Q: What does DFT-LDA give for Zr3NbC4 (Pm-3m, No. 221)?
A: The energy of mixing from ZrC and NbC in the Fm-3m structure is -2.569 meV/atom.